First-principles data

Calculations on one impact of a neutral 25 eV Ar atom on Mo(110) surface with θ_O = 0.5 ML in threefold hollow sites and (2×1) order (at normal incidence, aiming point 0.1 Å from the highest-lying atom (O), impact line 0.10 Å from O 1.1 Å higher than the top and 1.65 Å from Mo at the top, slab temperature 0 K) with r2SCAN molecular dynamics (remark: not checked against measurements; one trajectory, not a mean) yield a final translational energy E_f of scattered Ar of 1.53 eV, a kinetic energy of reflected argon normalised to its impact energy (E/E_0) of 6.1 %, an off-normal exit angle of the reflected Ar projectile of 6 degrees and a scattering angle of reflected Ar relative to the incident direction of 174 degrees.

Calculations on a single Au atom adsorbed on Nb(110) with transition-state theory on PBEsol with r2SCAN+rVV10's prefactor (remark: the same calculation in r2SCAN+rVV10 missed its lab check on barriers) yield a single-path hopping rate in the most favourable direction at 25 °C of 770000 s⁻¹, a single-path hopping rate in the most favourable direction at 100 °C of 1.2e+07 s⁻¹, a single-path hopping rate in the most favourable direction at 250 °C of 2.9e+08 s⁻¹ and a single-path hopping rate in the most favourable direction at 400 °C of 1.7e+09 s⁻¹.

Calculations on the reaction SiHCl3* → SiCl3* + H* on Si-terminated tetragonal MoSi2(112) precovered with 6.5 Br per nm² (1.24 nm² cell) with harmonic transition-state theory on r2SCAN+rVV10//rev-vdW-DF2 (remark: the same calculation in rev-vdW-DF2 missed its lab check on clean surfaces' barriers; the surface itself rearranges; the layer rearranges into a lower form than its reference; the layer has a lower arrangement that the search missed; counts from the reactant's rearranged layer; the top may be too high, as its layer is in a higher form than the reactant's; may be too fast, as any rise to the separated fragments isn't counted) yield a log10 k_fwd (s⁻¹) at 200 °C of -3.5, a log10 k_fwd (s⁻¹) at 300 °C of -0.8 and a log10 k_fwd (s⁻¹) at 400 °C of 1.1.

With HSE06 (partly with r2SCAN force constants) + T-matrix and Boltzmann transport, we obtain for a B substitutional on Zn in zinc-blende ZnTe (charge state +1, free-carrier scattering neglected, defect concentration 1 × 10²⁰ cm⁻³) (remark: the same calculation in r2SCAN missed its lab check on dopants that give free carriers) an average phonon-defect relaxation rate 1/τ at 0.5 THz, mass mismatch only of 0.017 ns⁻¹, an average phonon-defect relaxation rate 1/τ at 1 THz, mass mismatch only of 0.37 ns⁻¹, an average phonon-defect relaxation rate 1/τ at 1.5 THz, mass mismatch only of 4.1 ns⁻¹ and an average phonon-defect relaxation rate 1/τ at 2 THz, mass mismatch only of 20 ns⁻¹.

Calculations on an ordered monolayer of the carboxylic acid C13H26O2 (R-COOH → RCOO* + ½ H2, R = dodecyl) on (0001) face of bare rhenium (molecules packed at 3.81 per nm², 1 to a cell) with rev-vdW-DF2 (remark: not checked against measurements) yield a ΔE_rxn per molecule (vs uncoated surface + gas, negative if favourable) of -2.38 eV, a monolayer formation energy per unit area from the uncoated surface and the gas (negative if favourable) of -9.1 eV/nm² and a substrate workfunction (WF) before SAM deposition of 5.27 eV.

With PBEsol, we obtain for Ir diffusing along the Rh(111)/TiN(111) CSL interface (Ti termination) (periodic interface cell with 16:13 surface cells, 13.9° between the lattices, TiN strain -0.4% × -0.4%) (remark: the same calculation in r2SCAN missed its lab check; an idealized interface) a relative energy of substitutional Ir, referenced to the most stable Ir state there of 0.00 eV.

Calculations on the reaction Rh(hfac)(CO)2* → Rh(hfac)(CO)* + CO* on Rh(111) precovered with 15.9 Zn per nm² (1.57 nm² cell, hfac: hexafluoroacetylacetonate) with r2SCAN+rVV10//rev-vdW-DF2 (remark: the same calculation in rev-vdW-DF2 missed its lab check on clean surfaces' barriers; the barrier may be too high, as the path starts above the reactants' lowest state; the slab's lower magnetic state isn't used) yield an E_a from the adsorbed reactant of 1.10 eV, a transition-state energy relative to the gas-phase reactant of -0.47 eV and a transition-state destabilization relative to the clean surface, both energies referenced to the gas (positive = less stable) of 3.35 eV.

With G0W0@ωB97X-D3(BJ)//ωB97X-D3(BJ), we obtain for gaseous Mg(NH2)(NEtMe) (name: amido(ethylmethylamido)magnesium) (remark: not checked against measurements) an IE of occupied level 8, numbered from the top with degenerate levels merged of 14.8 eV, an IE of occupied level 9, numbered from the top with degenerate levels merged of 15.1 eV, an IE of occupied level 10, numbered from the top with degenerate levels merged of 15.5 eV, an IE of occupied level 11, numbered from the top with degenerate levels merged of 15.8 eV, an IE of occupied level 12, numbered from the top with degenerate levels merged of 19.1 eV and an IE of occupied level 13, numbered from the top with degenerate levels merged of 21.2 eV.

With r2SCAN on r2SCAN+rVV10 geometries, we obtain for a surface O atom (bonded to Si, and to Hf of the adsorbate; accepting an H bond from N; 0.1 Å above the adsorbate-free surface's top heavy atom) beside reacted Hf(NEtMe)4 (turned into C12H33HfN4 (with H from the slab, on O)) on β-Si3N4(0001) with 6.0 OH and 6.0 NH per nm² (coverage 0.67 per nm²) (remark: the surface is metastable, as it has a lower form; other products may be lower) an atoms-in-molecules (AIM) charge on O in the ground state of -1.53 e and a Bader charge of O with the core hole (hole charge included) of -0.89 e.

Calculations on a Ga atom (bonded to 4 O; 3.05 Å from the defect) at an O vacancy holding two H (charge 0; as two H on metals; the missing O was bonded to 2 In and 1 Zn; nearest metals Zn at 2.0 Å, In at 2.1 Å, Zn at 2.9 Å, In at 3.1 Å and Zn at 3.4 Å) in amorphous oxide with a metal composition of In:Ga:Zn = 2:1:2 with r2SCAN (remark: such values missed their lab check; a learned potential made the glass; includes a lasting rearrangement of the glass) yield a gallium-71 quadrupolar coupling C_Q of 11.3 MHz and a η (EFG) of 0.62.

Calculations on the formation of [WO3(C3H4O3)]²⁻ from [WO4]²⁻ and C3H6O3 in aqueous solution with release of H2O (ligand, in any protonation state: L-lactate) with r2SCAN-D4/SMD//B3LYP-D4 with no outer waters (remark: not checked against measurements, and ωB97M-V/SMD's mean absolute error on binding constants is 9.3 log units) yield a log K at 25 °C of 7.6.

With r2SCAN, we obtain for a Zn atom (bonded to 4 O; 2.85 Å from the defect) at interstitial H (charge +1; as a hydroxyl; nearest metals In at 2.6 Å, In at 2.6 Å, In at 2.8 Å, Zn at 2.9 Å and Zn at 3.1 Å) in non-crystalline In-Zn oxide of metal composition In:Zn = 1:1 (remark: such values missed their lab check; a learned potential made the glass) a zinc-67 quadrupolar coupling C_Q of -14.8 MHz and a η (EFG) of 0.54.

Calculations on a C atom (bonded to H and 2 C, and to Ir of the surface; one of 3 alike) of intact adsorbed pyridine on bare Ir(111) (coverage 0.98 per nm²) with r2SCAN ΔSCF on r2SCAN+rVV10 geometries (remark: not checked against measurements) yield a core-level C 1s binding-energy shift (relative to C bonded to H and 2 C in gaseous pyridine, a mean over 3 such atoms, after adding the adsorbate-free surface's work function) of -1.02 eV, an initial-state part of the C 1s shift (relative to C bonded to H and 2 C in gaseous pyridine, a mean over 3 such atoms, after adding the adsorbate-free surface's work function) of 1.94 eV and a final-state (screening) part of the C 1s shift (relative to C bonded to H and 2 C in gaseous pyridine, a mean over 3 such atoms, after adding the adsorbate-free surface's work function) of -2.96 eV.

With PBEsol, we obtain for diffusion of the pair of substitutional Cl and a vacancy on Al sites along the coincidence interface of Al3Sc(111) with N-terminated WC-type TaN(0001) (matched at 1:4 surface cells, rotated by 0°, TaN strained by -1.6% and -1.6%) (remark: the same calculation in r2SCAN missed its lab check; an idealized interface) a point-defect segregation energy from bulk Al3Sc (negative if exothermic) of -0.99 eV.

Calculations on F on O's site next to S on O's site in α-quartz SiO2 (P3221) (net spin 1 μB at charge 0 and 0 μB at charge -1, in a metastable form at charge -1) with DD-r2SCAN (remark: one charge is never the lowest (negative U); such values missed their lab check) yield a reorganisation energy λ for q = 0, starting at the q = -1 equilibrium geometry of 2.78 eV, a Huang–Rhys factor for lattice relaxation after the charge-state change -1 → 0, evaluated in charge state 0 of 120, an effective phonon frequency ħΩ for charge state 0 in the 0/-1 configuration coordinate diagram of 21 meV, a reorganisation energy λ for q = -1, starting at the q = 0 equilibrium geometry of 1.70 eV, a Huang–Rhys factor for lattice relaxation after the charge-state change 0 → -1, evaluated in charge state -1 of 58 and an effective phonon frequency ħΩ for charge state -1 in the 0/-1 configuration coordinate diagram of 25 meV.

With r2SCAN, we obtain for beryllium-doped ZrO2 in the polar Pca2_1 phase, Be on 3.12% of cation sites with compensating V_O on 1.56% of O sites ((111) epitaxial film, biaxial strain of 0%, alloy modelled by one Zr31BeO63 SQS, spatially uniform switching via a tetragonal structure) (remark: the same calculation in r2SCAN+rVV10 missed its lab check; real films switch at far lower fields) a homogeneous-switching coercive field from the path's steepest slope, forward of 8.4 MV/cm and a theoretical intrinsic coercivity from the steepest slope of the polarization-reversal path, backward of 17.8 MV/cm.

With r2SCAN, we obtain for an O atom (bonded to 3 In; 2.62 Å from the defect) at an O vacancy with one H 3.4 Å away (charge -1; as H on metal; the missing O was bonded to 2 In, 1 Ga and 1 Zn; the metals nearest to the vacant site are In at 1.5 Å, In at 1.8 Å, In at 2.6 Å, In at 2.8 Å and Ga at 3.4 Å) in amorphous oxide with a metal composition of In:Ga:Zn = 2:3:1 (remark: not checked against measurements; a learned potential made the glass; metals trap two of the electrons, and in HSE06 such forms are almost never as stable as charge +1; without the cell's charged background, about 0.2 eV higher per unit of positive charge; with the core hole its sign may differ) an O 1s XPS binding energy shift (initial-state approximation) referenced to the mean of all O sites in the defect-free film of -0.54 eV and an initial-state ΔBE(O 1s) vs. the same atom without the defect of 0.20 eV.

With HSE06, we obtain for an Ag interstitial in corundum-type gallium oxide (remark: a lower state may be missing; this method missed its lab check on levels) a FWHM at 300 K of the luminescence from electron capture by a centre of charge +2 of 0.74 eV.

With r2SCAN+rVV10, we obtain for one CH4 molecule in hydrogenated amorphous silicon carbide (SiC:H) with 42% H (modelled as Si40C44H60) (at one cell's bottleneck, in a ring of 9 Si and 9 C atoms, centred 1.29 Å from the nearest atom of the undisturbed glass, closest contact H to H 1.69 Å, at the transition state) (remark: the glass is a bond-switching model) a 7th highest harmonic frequency of the guest (host atoms fixed) of 1360 cm⁻¹, a 8th highest harmonic frequency of the guest (host atoms fixed) of 1320 cm⁻¹, a 9th highest harmonic frequency of the guest (host atoms fixed) of 1300 cm⁻¹, a 10th highest harmonic frequency of the guest (host atoms fixed) of 730 cm⁻¹, a 11th highest harmonic frequency of the guest (host atoms fixed) of 510 cm⁻¹ and a 12th highest harmonic frequency of the guest (host atoms fixed) of 400 cm⁻¹.

With HSE06+D3(BJ), we obtain for S_O near the interface of monolayer WS2 capped with amorphous HfO2 (3.0 Å from interface 1 in a-HfO2, coordinated by 3 Hf) (remark: one site in one model; includes a wider rearrangement of the stack; not converged with the cell's size; this method missed its lab check; includes rebonding) a mass-weighted atomic displacement on charge capture or emission, ΔQ (+4/0) of 25.3 amu^½ Å.

Calculations on migration of the Re interstitial in zirconium diboride (ZrB2) (P6/mmm) with r2SCAN yield a transition-state rhenium magnetic moment of 0 Bohr magnetons, a V_rel (saddle point) of 30.8 Å3, a shortest Re–B separation in the transition-state geometry of 1.98 angstrom and a shortest Re–Zr separation in the transition-state geometry of 2.38 angstrom.

With LAK on r2SCAN geometries, we obtain for an O atom (bonded to 2 Ga and 1 Zn; 2.64 Å from the defect) at an O vacancy (charge +2; the missing O was bonded to 3 Ga and 1 Zn; nearest metals Ga at 2.4 Å, Ga at 2.4 Å, Ga at 2.5 Å, Zn at 2.7 Å and Zn at 3.0 Å) in amorphous Ga-Zn oxide (Ga:Zn = 2:1) (remark: such values missed their lab check; a learned potential made the glass; includes a lasting rearrangement of the glass) a ¹⁷O quadrupole coupling C_Q (eQV_zz/h) of 6.00 MHz.

With r2SCAN+rVV10, we obtain for a C atom (in C5H7CuO2; bonded to O and 2 C; one of 2 alike) of the adsorbed product of the step Si-H* + Cu(acac)2 → Si-Cu(acac)* + Hacac on dimerized Si(100) (2×1) with a monolayer of H, one on each dimer atom (surface coverage 0.85 nm⁻²) (remark: the product may have lower forms) a C–O bond length of 1.27 angstrom, a shortest C–C bond length of 1.40 angstrom, a longest C-C bond distance of 1.50 angstrom and a perpendicular height above the outermost heavy atom of the adsorbate-free substrate of 3.1 angstrom.

Calculations on the gas-phase protolysis Hf(N(CH3)2)3Cp + CH3OH → Hf(N(CH3)2)3(CH3O) + CpH with transition-state theory with Eckart tunneling on ωB97M-V//ωB97X-D3(BJ) (remark: this method missed its lab check on rates; part of the path wasn't followed, so the barrier may be higher) yield a decadic logarithm of the fraction of reactive collisions in the infinite-pressure limit at 100 °C of -12.9, a decadic logarithm of the fraction of reactive collisions in the infinite-pressure limit at 200 °C of -11.4, a decadic logarithm of the fraction of reactive collisions in the infinite-pressure limit at 300 °C of -10.4 and a decadic logarithm of the fraction of reactive collisions in the infinite-pressure limit at 400 °C of -9.7.